Calculated properties

An O atom (neighbours Zn at 1.86 Å (which has 3 O), In at 2.04 Å (5 O), In at 2.10 Å (5 O); 3.3 Å from the defect) at an O vacancy (charge +2; the missing O was bonded to 2 In and 1 Ga; nearest metals In at 2.3 Å, Ga at 2.9 Å, In at 3.0 Å, Ga at 3.7 Å and Ga at 3.8 Å) in amorphous InGaZnO4 (a-InGaZnO4) (spectrum broadened by 1 eV, photon energies calibrated using the experimental ZnO peak) was studied in LAK with a full core hole on r²SCAN geometries (remark: such values missed their lab check; a learned potential made the glass), where its onset energy of the oxygen K-edge NEXAFS spectrum at the 0.25 Mb level equals 531.09 eV, its center of gravity of the O K-edge absorption from 528 to 548 eV equals 538.16 eV, its X-ray absorption peak energy Ep (O K edge, 1st of 3 peaks) equals 532.3 eV, its hν at the 2nd of 3 O K-edge absorption maxima equals 535.5 eV and its energy of the 3rd of 3 peaks in the O K-edge XAS spectrum equals 539.1 eV.

The reaction O-H* + Ru(PhEt)(Et-chd) → O-Ru(PhEt)(Et-chd·H)* (Ru(PhEt)(Et-chd) = (1-ethyl-1,4-cyclohexadiene)(ethylbenzene)ruthenium) on amorphous SiO2 with 4.1 OH/nm² (cell footprint 1.45 nm², gas pressure set to 10 Pa) was studied in transition-state theory on rev-vdW-DF2//r²SCAN+rVV10 (remark: this method missed its lab check on sticking probabilities; a higher saddle may lie on the way; a lower path may exist; an approximate top, which may be no true saddle; one patch of a glass that a learned potential made; the adsorbed and transition states count from slightly different forms of the surface; the slab has a lower form), where its Arrhenius activation energy of the surface reaction starting from the adsorbed state at 250 °C equals 0.50 eV, its log10[k(250 °C)/s⁻¹] for the adsorbed precursor state reacting equals 7.8 and its log10(r_fwd / s⁻¹) per site at 250 °C, reverse reaction neglected equals 2.7.